compound  space group  case  theory  result
Ca2MgAg4Al3  P-4m2, No. 115  -  HSE06  atomic volume 22 Å^3/atom
MnIrCoPb  F-43m, No. 216  -  LDA (VWN)  electronic density of states near the Fermi level (within about 0.2 eV) 0.334 states/eV per atom; mean magnitude of the group velocity on the Fermi surface 5.413 10⁵ m/s; DOS spin polarization near E_F 69.96 %; largest single-site spin moment (m_max) 3.434 Bohr magnetons
C20H10N4S2  P-1, No. 2  at 2 GPa  r2SCAN+D3(BJ)  longest center-to-vertex distance in the H coordination polyhedron 1.081 angstrom; change in cell volume -10.03 %
tetragonal LaVO4  I41/amd  +1.5% biaxial strain in the (001) plane  HSE06  calculated direct gap E_g,dir 4.700 eV; energy difference ΔE with respect to the unstrained lattice 3.344 meV per atom; average in-plane stress (σ_xx + σ_yy)/2 (tensile > 0) 2.538 GPa